LC-ωPBE-D3(BJ)/SMD//B3LYP-D4 predicts that Si–O bond cleavage in Si(OH)2F-OSi(OH)3 (a cluster model of SiO2) by aqueous NH2OH attacking through its O atom (associative pathway, 3 additional explicit waters, etchant concentration 1 mol/L) (remark: this method missed its lab check) has a Gibbs free energy barrier at 25 °C (largest rise from the reactants or any preceding minimum) of 75.9 kJ mol⁻¹ and a base-10 logarithm of the per-bond Eyring rate in s⁻¹ at 25 °C and an etchant concentration of 1 mol L⁻¹ of -0.5.
r2SCAN+rVV10 gives antipolar orthorhombic (Pbca) HfO2 with Al on 6.25% of the cation sites, Ti on 3.12% of the cation sites and compensating vacancies on 1.56% of the O sites (stress-free, one quasi-random Hf29Al2TiO63 cell) an average Bader charge of Al of 2.60 e, an average Bader charge of Hf of 2.73 e, an average Bader charge of Ti of 2.31 e and an average Bader charge of O of -1.37 e.
r2SCAN with HSE06 band edges + a polaron self-interaction correction gives Ba replacing In in ZnInGaO4 in R3m (remark: the host's gap may be too narrow; this method missed its lab check) a (0/1-) acceptor level above the valence band of 0.74 eV and a (0/1-) acceptor level below the conduction band of 2.29 eV.
r2SCAN+rVV10 predicts that layered hexagonal GaN doped with 41.7 cat% Sc, held flat (on a wurtzite-phase (0001) template at -1% epitaxial strain, single quasirandom Ga28Sc20N48 supercell) (remark: not checked against measurements) has an energy difference from the wurtzite film, E − E_film(wurtzite) of 319.6 meV per formula unit.
r2SCAN+rVV10 predicts that polar orthorhombic (Pca21) Hf0.5Zr0.5O2 with Y on 3.12% of the cation sites, Sc on 3.12% of the cation sites and compensating vacancies on 1.56% of the O sites (stress-free, one quasi-random Hf15Zr15YScO63 cell) has an average Bader charge of Y of 2.25 e, an average Bader charge of Hf of 2.73 e, an average Bader charge of Zr of 2.69 e, an average Bader charge of Sc of 2.10 e and an average Bader charge of O of -1.36 e.
harmonic transition-state theory on rev-vdW-DF2 gives *TiF4 + *AlI2 → *AlFI2 + *TiF3 on Al-terminated Al3Ti(110) (remark: this method missed its lab check on barriers) a log10 of the forward reaction rate per site in s⁻¹ at unit coverages and 200 °C of 6.2, a log10 of the forward reaction rate per site in s⁻¹ at unit coverages and 300 °C of 7.4, a log10 of the forward reaction rate per site in s⁻¹ at unit coverages and 400 °C of 8.2 and a log10 of the reverse rate constant in s⁻¹ at 300 °C, per site at unit coverages of 11.4.
r2SCAN+rVV10 predicts that the reaction Hf(acac)* + F* + Sn(acac)2(g) → Hf(acac)2* + SnF(acac)(g) at the added Hf atom (originally bonded to 6 F) on (100) surface of HfF4 with one extra HfF4 unit (simulation cell with a 1.52 nm² cross-section parallel to the surface) (remark: not checked against measurements) has a ligand uptake energy (negative = exothermic) of -0.79 eV.
HSE06 (partly with r2SCAN force constants) + T-matrix and Boltzmann transport predicts that O replacing N in wurtzite AlN in P63mc (1×10²⁰ cm⁻³ defects in the -1 charge state, O displaced from the lattice site on relaxation, without phonon–carrier scattering) (remark: the same calculation in r2SCAN missed its lab check on dopants that give free carriers; the defect's scattering is probably a little low) has a mean defect scattering rate of 2 THz phonons of 98 ns⁻¹, a mean defect scattering rate of 3 THz phonons of 43 ns⁻¹, a mean defect scattering rate of 4 THz phonons of 30 ns⁻¹, a mean defect scattering rate of 6 THz phonons of 120 ns⁻¹, a mean defect scattering rate of 8 THz phonons of 110 ns⁻¹ and a mean defect scattering rate of 12 THz phonons of 120 ns⁻¹.